Relaxed structures from a DFT study of MeOH adsorbed on bare TaC(100)

They can include metastable forms and reference structures, such as a clean host or a free molecule. Learned potentials proposed many of the starting structures, and made any amorphous part.

A slab (C53H4OTa52), relaxed in r2SCAN+rVV10 with the first 52 atoms held:
110
Lattice="11.3545 0 0 0 11.3545 0 0 0 24" pbc="T T F"
C 0 0 5
Ta 2.184 0.437 5
C 4.367 0.873 5
Ta 6.551 1.31 5
C 8.734 1.747 5
Ta 10.918 2.184 5
C 1.747 2.62 5
Ta 3.93 3.057 5
C 6.114 3.494 5
Ta 8.298 3.93 5
C 10.481 4.367 5
Ta 1.31 4.804 5
C 3.494 5.241 5
Ta 5.677 5.677 5
C 7.861 6.114 5
Ta 10.044 6.551 5
C 0.873 6.987 5
Ta 3.057 7.424 5
C 5.241 7.861 5
Ta 7.424 8.298 5
C 9.608 8.734 5
Ta 0.437 9.171 5
C 2.62 9.608 5
Ta 4.804 10.044 5
C 6.987 10.481 5
Ta 9.171 10.918 5
Ta 0 0 7.227
C 2.184 0.437 7.227
Ta 4.367 0.873 7.227
C 6.551 1.31 7.227
Ta 8.734 1.747 7.227
C 10.918 2.184 7.227
Ta 1.747 2.62 7.227
C 3.93 3.057 7.227
Ta 6.114 3.494 7.227
C 8.298 3.93 7.227
Ta 10.481 4.367 7.227
C 1.31 4.804 7.227
Ta 3.494 5.241 7.227
C 5.677 5.677 7.227
Ta 7.861 6.114 7.227
C 10.044 6.551 7.227
Ta 0.873 6.987 7.227
C 3.057 7.424 7.227
Ta 5.241 7.861 7.227
C 7.424 8.298 7.227
Ta 9.608 8.734 7.227
C 0.437 9.171 7.227
Ta 2.62 9.608 7.227
C 4.804 10.044 7.227
Ta 6.987 10.481 7.227
C 9.171 10.918 7.227
Ta 2.188 0.44 9.388
Ta 6.549 1.314 9.387
Ta 10.917 2.182 9.381
Ta 3.931 3.057 9.386
Ta 8.299 3.932 9.383
Ta 1.312 4.799 9.387
Ta 5.674 5.675 9.388
Ta 10.037 6.583 9.409
Ta 3.054 7.423 9.381
Ta 7.454 8.305 9.399
C 9.607 8.734 9.447
Ta 0.406 9.163 9.402
Ta 4.806 10.045 9.382
Ta 9.178 10.886 9.411
C 0.003 0 9.474
C 4.368 0.872 9.475
C 8.736 1.742 9.476
C 1.745 2.62 9.475
C 6.116 3.494 9.475
C 10.479 4.373 9.48
C 3.493 5.242 9.475
C 7.858 6.114 9.476
C 0.873 6.985 9.478
C 5.246 7.862 9.475
C 2.615 9.606 9.477
C 6.987 10.484 9.477
Ta 0.009 0.009 11.534
Ta 4.364 0.874 11.537
Ta 8.735 1.745 11.538
Ta 1.748 2.624 11.537
Ta 6.114 3.49 11.537
Ta 10.48 4.364 11.541
Ta 3.499 5.24 11.537
Ta 7.853 6.108 11.536
Ta 0.883 6.979 11.537
Ta 5.239 7.861 11.535
Ta 2.623 9.606 11.536
Ta 6.978 10.486 11.538
Ta 9.602 8.745 11.601
C 2.185 0.436 11.72
C 6.55 1.312 11.717
C 10.919 2.185 11.72
C 3.931 3.057 11.72
C 8.296 3.929 11.717
C 1.312 4.802 11.717
C 5.677 5.678 11.718
C 10.046 6.542 11.733
C 3.057 7.423 11.718
C 7.412 8.296 11.697
C 0.447 9.174 11.707
C 4.804 10.045 11.718
C 9.169 10.924 11.73
O 9.628 8.58 13.898
H 10.002 7.698 14.037
H 11.33 9.609 14.535
H 9.779 10.485 14.582
C 10.266 9.531 14.769
H 10.118 9.232 15.807

A slab (C53H4OTa52), relaxed in r2SCAN+rVV10 with the first 52 atoms held:
110
Lattice="11.3545 0 0 0 11.3545 0 0 0 24" pbc="T T F"
C 0 0 5
Ta 2.184 0.437 5
C 4.367 0.873 5
Ta 6.551 1.31 5
C 8.734 1.747 5
Ta 10.918 2.184 5
C 1.747 2.62 5
Ta 3.93 3.057 5
C 6.114 3.494 5
Ta 8.298 3.93 5
C 10.481 4.367 5
Ta 1.31 4.804 5
C 3.494 5.241 5
Ta 5.677 5.677 5
C 7.861 6.114 5
Ta 10.044 6.551 5
C 0.873 6.987 5
Ta 3.057 7.424 5
C 5.241 7.861 5
Ta 7.424 8.298 5
C 9.608 8.734 5
Ta 0.437 9.171 5
C 2.62 9.608 5
Ta 4.804 10.044 5
C 6.987 10.481 5
Ta 9.171 10.918 5
Ta 0 0 7.227
C 2.184 0.437 7.227
Ta 4.367 0.873 7.227
C 6.551 1.31 7.227
Ta 8.734 1.747 7.227
C 10.918 2.184 7.227
Ta 1.747 2.62 7.227
C 3.93 3.057 7.227
Ta 6.114 3.494 7.227
C 8.298 3.93 7.227
Ta 10.481 4.367 7.227
C 1.31 4.804 7.227
Ta 3.494 5.241 7.227
C 5.677 5.677 7.227
Ta 7.861 6.114 7.227
C 10.044 6.551 7.227
Ta 0.873 6.987 7.227
C 3.057 7.424 7.227
Ta 5.241 7.861 7.227
C 7.424 8.298 7.227
Ta 9.608 8.734 7.227
C 0.437 9.171 7.227
Ta 2.62 9.608 7.227
C 4.804 10.044 7.227
Ta 6.987 10.481 7.227
C 9.171 10.918 7.227
Ta 2.214 0.444 9.402
C 4.367 0.873 9.447
Ta 6.521 1.303 9.399
Ta 10.921 2.184 9.382
Ta 3.938 3.025 9.411
Ta 8.302 3.933 9.388
Ta 1.308 4.808 9.387
Ta 5.677 5.675 9.381
Ta 10.045 6.551 9.386
Ta 3.058 7.425 9.382
Ta 7.425 8.293 9.388
Ta 0.433 9.168 9.388
Ta 4.796 10.077 9.409
Ta 9.168 10.917 9.382
C 0.005 0.001 9.476
C 8.729 1.745 9.476
C 1.746 2.623 9.474
C 6.117 3.494 9.477
C 10.482 4.366 9.475
C 3.496 5.235 9.476
C 7.859 6.114 9.476
C 0.875 6.987 9.475
C 5.239 7.867 9.48
C 9.607 8.735 9.475
C 2.618 9.607 9.478
C 6.987 10.479 9.476
Ta 11.351 0 11.536
Ta 8.736 1.746 11.536
Ta 1.737 2.627 11.534
Ta 6.123 3.5 11.538
Ta 10.477 4.367 11.537
Ta 3.495 5.239 11.537
Ta 7.861 6.117 11.538
Ta 0.873 6.982 11.537
Ta 5.239 7.858 11.541
Ta 9.611 8.733 11.537
Ta 2.611 9.598 11.537
Ta 6.995 10.476 11.536
Ta 4.367 0.885 11.601
C 2.173 0.434 11.707
C 6.563 1.313 11.697
C 10.918 2.184 11.719
C 3.93 3.063 11.73
C 8.299 3.93 11.719
C 1.31 4.804 11.718
C 5.678 5.679 11.719
C 10.044 6.55 11.72
C 3.055 7.422 11.717
C 7.425 8.296 11.716
C 0.435 9.17 11.719
C 4.805 10.036 11.733
C 9.171 10.917 11.718
O 4.404 0.723 13.899
H 4.412 11.119 14.034
H 2.431 0.977 14.537
H 3.495 2.406 14.58
C 3.436 1.337 14.769
H 3.695 1.126 15.807

A slab (C53H4OTa52), relaxed in r2SCAN+rVV10 with the first 52 atoms held:
110
Lattice="11.3545 0 0 0 11.3545 0 0 0 24" pbc="T T F"
C 0 0 5
Ta 2.184 0.437 5
C 4.367 0.873 5
Ta 6.551 1.31 5
C 8.734 1.747 5
Ta 10.918 2.184 5
C 1.747 2.62 5
Ta 3.93 3.057 5
C 6.114 3.494 5
Ta 8.298 3.93 5
C 10.481 4.367 5
Ta 1.31 4.804 5
C 3.494 5.241 5
Ta 5.677 5.677 5
C 7.861 6.114 5
Ta 10.044 6.551 5
C 0.873 6.987 5
Ta 3.057 7.424 5
C 5.241 7.861 5
Ta 7.424 8.298 5
C 9.608 8.734 5
Ta 0.437 9.171 5
C 2.62 9.608 5
Ta 4.804 10.044 5
C 6.987 10.481 5
Ta 9.171 10.918 5
Ta 0 0 7.227
C 2.184 0.437 7.227
Ta 4.367 0.873 7.227
C 6.551 1.31 7.227
Ta 8.734 1.747 7.227
C 10.918 2.184 7.227
Ta 1.747 2.62 7.227
C 3.93 3.057 7.227
Ta 6.114 3.494 7.227
C 8.298 3.93 7.227
Ta 10.481 4.367 7.227
C 1.31 4.804 7.227
Ta 3.494 5.241 7.227
C 5.677 5.677 7.227
Ta 7.861 6.114 7.227
C 10.044 6.551 7.227
Ta 0.873 6.987 7.227
C 3.057 7.424 7.227
Ta 5.241 7.861 7.227
C 7.424 8.298 7.227
Ta 9.608 8.734 7.227
C 0.437 9.171 7.227
Ta 2.62 9.608 7.227
C 4.804 10.044 7.227
Ta 6.987 10.481 7.227
C 9.171 10.918 7.227
Ta 2.188 0.438 9.388
Ta 6.548 1.314 9.388
Ta 10.918 2.181 9.382
Ta 3.93 3.057 9.386
Ta 8.297 3.933 9.382
Ta 1.313 4.8 9.387
Ta 5.673 5.676 9.387
Ta 10.037 6.581 9.402
Ta 3.056 7.425 9.382
Ta 7.456 8.305 9.411
C 9.608 8.734 9.447
Ta 0.405 9.163 9.409
Ta 4.806 10.044 9.381
Ta 9.178 10.888 9.399
C 0.002 0 9.476
C 4.367 0.872 9.476
C 8.736 1.742 9.476
C 1.746 2.619 9.475
C 6.115 3.495 9.475
C 10.48 4.372 9.477
C 3.494 5.242 9.475
C 7.858 6.114 9.474
C 0.874 6.985 9.478
C 5.246 7.863 9.476
C 2.615 9.606 9.48
C 6.987 10.484 9.477
Ta 0.005 0.008 11.536
Ta 4.364 0.874 11.538
Ta 8.735 1.749 11.536
Ta 1.748 2.624 11.537
Ta 6.114 3.49 11.537
Ta 10.481 4.364 11.536
Ta 3.499 5.24 11.537
Ta 7.854 6.105 11.534
Ta 0.883 6.978 11.537
Ta 5.242 7.863 11.537
Ta 2.623 9.606 11.541
Ta 6.981 10.49 11.538
Ta 9.595 8.735 11.601
C 2.185 0.437 11.716
C 6.551 1.311 11.719
C 10.919 2.184 11.718
C 3.931 3.057 11.72
C 8.297 3.931 11.719
C 1.311 4.802 11.719
C 5.677 5.677 11.718
C 10.046 6.54 11.707
C 3.059 7.422 11.717
C 7.418 8.297 11.73
C 0.445 9.172 11.733
C 4.802 10.045 11.719
C 9.168 10.93 11.697
O 9.754 8.772 13.899
H 10.711 8.775 14.038
H 9.484 6.802 14.537
H 8.062 7.877 14.575
C 9.13 7.81 14.767
H 9.34 8.067 15.806

A slab (C53H4OTa52), relaxed in r2SCAN+rVV10 with the first 52 atoms held:
110
Lattice="11.3545 0 0 0 11.3545 0 0 0 24" pbc="T T F"
C 0 0 5
Ta 2.184 0.437 5
C 4.367 0.873 5
Ta 6.551 1.31 5
C 8.734 1.747 5
Ta 10.918 2.184 5
C 1.747 2.62 5
Ta 3.93 3.057 5
C 6.114 3.494 5
Ta 8.298 3.93 5
C 10.481 4.367 5
Ta 1.31 4.804 5
C 3.494 5.241 5
Ta 5.677 5.677 5
C 7.861 6.114 5
Ta 10.044 6.551 5
C 0.873 6.987 5
Ta 3.057 7.424 5
C 5.241 7.861 5
Ta 7.424 8.298 5
C 9.608 8.734 5
Ta 0.437 9.171 5
C 2.62 9.608 5
Ta 4.804 10.044 5
C 6.987 10.481 5
Ta 9.171 10.918 5
Ta 0 0 7.227
C 2.184 0.437 7.227
Ta 4.367 0.873 7.227
C 6.551 1.31 7.227
Ta 8.734 1.747 7.227
C 10.918 2.184 7.227
Ta 1.747 2.62 7.227
C 3.93 3.057 7.227
Ta 6.114 3.494 7.227
C 8.298 3.93 7.227
Ta 10.481 4.367 7.227
C 1.31 4.804 7.227
Ta 3.494 5.241 7.227
C 5.677 5.677 7.227
Ta 7.861 6.114 7.227
C 10.044 6.551 7.227
Ta 0.873 6.987 7.227
C 3.057 7.424 7.227
Ta 5.241 7.861 7.227
C 7.424 8.298 7.227
Ta 9.608 8.734 7.227
C 0.437 9.171 7.227
Ta 2.62 9.608 7.227
C 4.804 10.044 7.227
Ta 6.987 10.481 7.227
C 9.171 10.918 7.227
C 0 0 9.447
Ta 2.151 0.429 9.41
Ta 6.553 1.31 9.381
Ta 10.925 2.154 9.399
Ta 3.935 3.058 9.388
Ta 8.295 3.934 9.388
Ta 1.311 4.801 9.382
Ta 5.677 5.678 9.386
Ta 10.044 6.554 9.382
Ta 3.06 7.42 9.387
Ta 7.42 8.296 9.387
Ta 0.43 9.201 9.402
Ta 4.803 10.045 9.382
Ta 9.203 10.925 9.411
C 4.361 0.871 9.48
C 8.734 1.75 9.477
C 1.749 2.62 9.476
C 6.114 3.492 9.476
C 10.483 4.362 9.476
C 3.493 5.239 9.475
C 7.862 6.115 9.475
C 0.872 6.993 9.477
C 5.24 7.863 9.475
C 9.605 8.734 9.474
C 2.62 9.605 9.478
C 6.993 10.483 9.476
Ta 4.37 0.872 11.541
Ta 8.728 1.756 11.538
Ta 1.752 2.628 11.536
Ta 6.111 3.494 11.538
Ta 10.482 4.369 11.536
Ta 3.495 5.244 11.537
Ta 7.861 6.11 11.537
Ta 0.874 6.984 11.536
Ta 5.245 7.861 11.538
Ta 9.601 8.725 11.534
Ta 2.63 9.598 11.537
Ta 6.989 10.483 11.537
Ta 11.342 0.001 11.601
C 2.192 0.438 11.733
C 6.549 1.311 11.719
C 10.914 2.196 11.697
C 3.932 3.058 11.716
C 8.298 3.932 11.718
C 1.311 4.804 11.718
C 5.678 5.677 11.72
C 10.044 6.551 11.719
C 3.058 7.423 11.719
C 7.423 8.297 11.718
C 0.439 9.161 11.708
C 4.806 10.042 11.717
C 9.164 10.917 11.73
O 0.144 0.037 13.899
H 1.101 0.021 14.042
H 11.183 9.427 14.535
H 9.786 10.534 14.574
C 10.853 10.442 14.767
H 11.069 10.694 15.806

A slab (C53H4OTa52), relaxed in rev-vdW-DF2 with the first 52 atoms held:
110
Lattice="11.3795 0 0 0 11.3795 0 0 0 24.0528" pbc="T T F"
C 0 0 5.011
Ta 2.189 0.438 5.011
C 4.377 0.875 5.011
Ta 6.565 1.313 5.011
C 8.753 1.751 5.011
Ta 10.942 2.189 5.011
C 1.751 2.626 5.011
Ta 3.939 3.064 5.011
C 6.128 3.502 5.011
Ta 8.316 3.939 5.011
C 10.504 4.377 5.011
Ta 1.313 4.815 5.011
C 3.502 5.253 5.011
Ta 5.69 5.69 5.011
C 7.878 6.128 5.011
Ta 10.066 6.565 5.011
C 0.875 7.002 5.011
Ta 3.064 7.44 5.011
C 5.253 7.878 5.011
Ta 7.44 8.316 5.011
C 9.629 8.753 5.011
Ta 0.438 9.191 5.011
C 2.626 9.629 5.011
Ta 4.815 10.066 5.011
C 7.002 10.504 5.011
Ta 9.191 10.942 5.011
Ta 0 0 7.243
C 2.189 0.438 7.243
Ta 4.377 0.875 7.243
C 6.565 1.313 7.243
Ta 8.753 1.751 7.243
C 10.942 2.189 7.243
Ta 1.751 2.626 7.243
C 3.939 3.064 7.243
Ta 6.128 3.502 7.243
C 8.316 3.939 7.243
Ta 10.504 4.377 7.243
C 1.313 4.815 7.243
Ta 3.502 5.253 7.243
C 5.69 5.69 7.243
Ta 7.878 6.128 7.243
C 10.066 6.565 7.243
Ta 0.875 7.002 7.243
C 3.064 7.44 7.243
Ta 5.253 7.878 7.243
C 7.44 8.316 7.243
Ta 9.629 8.753 7.243
C 0.438 9.191 7.243
Ta 2.626 9.629 7.243
C 4.815 10.066 7.243
Ta 7.002 10.504 7.243
C 9.191 10.942 7.243
Ta 2.162 0.431 9.425
Ta 6.566 1.313 9.407
Ta 10.948 2.161 9.431
Ta 3.943 3.066 9.412
Ta 8.315 3.942 9.412
Ta 1.312 4.814 9.407
Ta 5.69 5.689 9.411
Ta 10.068 6.566 9.408
Ta 3.065 7.436 9.412
Ta 7.438 8.314 9.412
Ta 0.431 9.219 9.43
Ta 4.813 10.066 9.406
Ta 9.217 10.948 9.421
C 0 0 9.468
C 4.371 0.874 9.497
C 8.753 1.753 9.498
C 1.753 2.626 9.494
C 6.129 3.5 9.496
C 10.506 4.372 9.497
C 3.5 5.252 9.496
C 7.88 6.128 9.496
C 0.874 7.008 9.501
C 5.251 7.879 9.495
C 9.627 8.754 9.496
C 2.626 9.627 9.498
C 7.008 10.505 9.496
Ta 11.375 0.01 11.625
Ta 4.38 0.874 11.566
Ta 8.745 1.755 11.567
Ta 1.759 2.635 11.562
Ta 6.125 3.502 11.567
Ta 10.505 4.376 11.567
Ta 3.503 5.255 11.566
Ta 7.878 6.124 11.567
Ta 0.875 7 11.571
Ta 5.256 7.877 11.566
Ta 9.621 8.747 11.565
Ta 2.636 9.621 11.566
Ta 7.001 10.504 11.565
C 2.198 0.44 11.732
C 6.565 1.313 11.742
C 3.94 3.063 11.742
C 8.315 3.94 11.741
C 1.314 4.816 11.743
C 5.69 5.689 11.743
C 10.065 6.564 11.741
C 3.065 7.439 11.74
C 7.44 8.316 11.742
C 4.815 10.065 11.742
C 9.18 10.94 11.722
C 10.94 2.194 11.753
C 0.439 9.184 11.755
O 0.021 11.204 13.937
H 0.388 10.304 14.059
H 1.755 0.818 14.591
H 0.209 1.731 14.645
C 0.681 0.757 14.823
H 0.523 0.448 15.865

A slab (C53H4OTa52), relaxed in vdW-DF2 with the first 52 atoms held:
110
Lattice="11.6168 0 0 0 11.6168 0 0 0 24.5544" pbc="T T F"
C 0 0 5.115
Ta 2.235 0.447 5.115
C 4.468 0.893 5.115
Ta 6.702 1.34 5.115
C 8.936 1.787 5.115
Ta 11.17 2.235 5.115
C 1.787 2.68 5.115
Ta 4.021 3.128 5.115
C 6.255 3.575 5.115
Ta 8.49 4.021 5.115
C 10.723 4.468 5.115
Ta 1.34 4.915 5.115
C 3.575 5.362 5.115
Ta 5.808 5.808 5.115
C 8.043 6.255 5.115
Ta 10.276 6.702 5.115
C 0.893 7.148 5.115
Ta 3.128 7.596 5.115
C 5.362 8.043 5.115
Ta 7.596 8.49 5.115
C 9.83 8.936 5.115
Ta 0.447 9.383 5.115
C 2.68 9.83 5.115
Ta 4.915 10.276 5.115
C 7.148 10.723 5.115
Ta 9.383 11.17 5.115
Ta 0 0 7.394
C 2.235 0.447 7.394
Ta 4.468 0.893 7.394
C 6.702 1.34 7.394
Ta 8.936 1.787 7.394
C 11.17 2.235 7.394
Ta 1.787 2.68 7.394
C 4.021 3.128 7.394
Ta 6.255 3.575 7.394
C 8.49 4.021 7.394
Ta 10.723 4.468 7.394
C 1.34 4.915 7.394
Ta 3.575 5.362 7.394
C 5.808 5.808 7.394
Ta 8.043 6.255 7.394
C 10.276 6.702 7.394
Ta 0.893 7.148 7.394
C 3.128 7.596 7.394
Ta 5.362 8.043 7.394
C 7.596 8.49 7.394
Ta 9.83 8.936 7.394
C 0.447 9.383 7.394
Ta 2.68 9.83 7.394
C 4.915 10.276 7.394
Ta 7.148 10.723 7.394
C 9.383 11.17 7.394
Ta 2.199 0.436 9.615
Ta 6.702 1.34 9.589
Ta 11.179 2.197 9.619
Ta 4.028 3.131 9.596
Ta 8.487 4.027 9.597
Ta 1.338 4.917 9.589
Ta 5.809 5.808 9.594
Ta 10.279 6.701 9.591
Ta 3.129 7.59 9.597
Ta 7.59 8.486 9.596
Ta 0.438 9.419 9.618
Ta 4.914 10.277 9.589
Ta 9.418 11.179 9.611
C 0 0 9.68
C 4.462 0.891 9.716
C 8.934 1.791 9.718
C 1.792 2.683 9.714
C 6.256 3.573 9.716
C 10.725 4.461 9.716
C 3.573 5.362 9.716
C 8.045 6.255 9.716
C 0.891 7.155 9.719
C 5.361 8.044 9.715
C 9.826 8.935 9.716
C 2.682 9.826 9.718
C 7.155 10.725 9.714
Ta 4.47 0.89 11.813
Ta 8.923 1.794 11.815
Ta 1.802 2.695 11.808
Ta 6.249 3.574 11.816
Ta 10.726 4.464 11.815
Ta 3.576 5.37 11.815
Ta 8.043 6.248 11.815
Ta 0.89 7.146 11.819
Ta 5.37 8.042 11.815
Ta 9.818 8.927 11.812
Ta 2.694 9.817 11.815
Ta 7.149 10.725 11.812
Ta 11.613 0.013 11.874
C 2.244 0.451 11.975
C 6.702 1.341 11.986
C 11.169 2.239 11.996
C 4.022 3.127 11.986
C 8.489 4.022 11.985
C 1.342 4.916 11.988
C 5.809 5.808 11.989
C 10.275 6.7 11.986
C 3.129 7.594 11.985
C 7.595 8.489 11.985
C 0.449 9.374 11.995
C 4.915 10.275 11.986
C 9.371 11.168 11.963
O 0.001 11.442 14.26
H 0.326 10.539 14.429
H 1.72 0.799 15.013
H 0.199 1.735 14.991
C 0.644 0.765 15.194
H 0.429 0.454 16.216

A slab (C53H4OTa52), relaxed in RPBE with the first 52 atoms held:
110
Lattice="11.4601 0 0 0 11.4601 0 0 0 24.2232" pbc="T T F"
C 0 0 5.047
Ta 2.204 0.441 5.047
C 4.408 0.881 5.047
Ta 6.612 1.322 5.047
C 8.815 1.763 5.047
Ta 11.02 2.204 5.047
C 1.763 2.644 5.047
Ta 3.966 3.085 5.047
C 6.171 3.526 5.047
Ta 8.375 3.966 5.047
C 10.579 4.408 5.047
Ta 1.322 4.849 5.047
C 3.526 5.29 5.047
Ta 5.73 5.73 5.047
C 7.934 6.171 5.047
Ta 10.137 6.612 5.047
C 0.881 7.052 5.047
Ta 3.085 7.493 5.047
C 5.29 7.934 5.047
Ta 7.493 8.375 5.047
C 9.697 8.815 5.047
Ta 0.441 9.256 5.047
C 2.644 9.697 5.047
Ta 4.849 10.137 5.047
C 7.052 10.579 5.047
Ta 9.256 11.02 5.047
Ta 0 0 7.294
C 2.204 0.441 7.294
Ta 4.408 0.881 7.294
C 6.612 1.322 7.294
Ta 8.815 1.763 7.294
C 11.02 2.204 7.294
Ta 1.763 2.644 7.294
C 3.966 3.085 7.294
Ta 6.171 3.526 7.294
C 8.375 3.966 7.294
Ta 10.579 4.408 7.294
C 1.322 4.849 7.294
Ta 3.526 5.29 7.294
C 5.73 5.73 7.294
Ta 7.934 6.171 7.294
C 10.137 6.612 7.294
Ta 0.881 7.052 7.294
C 3.085 7.493 7.294
Ta 5.29 7.934 7.294
C 7.493 8.375 7.294
Ta 9.697 8.815 7.294
C 0.441 9.256 7.294
Ta 2.644 9.697 7.294
C 4.849 10.137 7.294
Ta 7.052 10.579 7.294
C 9.256 11.02 7.294
C 0 0 9.544
Ta 2.179 0.435 9.493
Ta 6.614 1.323 9.475
Ta 11.025 2.178 9.497
Ta 3.97 3.087 9.479
Ta 8.374 3.969 9.479
Ta 1.322 4.847 9.475
Ta 5.731 5.73 9.478
Ta 10.138 6.613 9.476
Ta 3.087 7.49 9.479
Ta 7.491 8.373 9.479
Ta 0.435 9.282 9.497
Ta 4.846 10.137 9.474
Ta 9.281 11.025 9.49
C 4.403 0.88 9.558
C 8.816 1.765 9.559
C 1.765 2.645 9.557
C 6.171 3.525 9.557
C 10.58 4.403 9.558
C 3.525 5.289 9.557
C 7.935 6.171 9.557
C 0.88 7.057 9.561
C 5.289 7.934 9.557
C 9.695 8.816 9.558
C 2.644 9.695 9.559
C 7.057 10.58 9.557
Ta 4.411 0.881 11.639
Ta 8.806 1.767 11.641
Ta 1.772 2.654 11.638
Ta 6.168 3.527 11.641
Ta 10.579 4.407 11.641
Ta 3.528 5.293 11.641
Ta 7.934 6.167 11.641
Ta 0.881 7.048 11.643
Ta 5.294 7.933 11.641
Ta 9.688 8.809 11.639
Ta 2.655 9.689 11.64
Ta 7.05 10.579 11.638
Ta 11.457 0.011 11.706
C 2.214 0.444 11.823
C 6.612 1.323 11.833
C 11.018 2.21 11.84
C 3.968 3.085 11.834
C 8.374 3.968 11.832
C 1.323 4.849 11.835
C 5.73 5.73 11.835
C 10.137 6.61 11.832
C 3.087 7.491 11.832
C 7.493 8.375 11.833
C 0.442 9.247 11.844
C 4.849 10.136 11.833
C 9.245 11.018 11.81
O 11.442 11.232 14.14
H 0.341 10.328 14.204
H 1.723 0.68 14.924
H 0.196 1.614 15.016
C 0.642 0.619 15.117
H 0.455 0.232 16.129
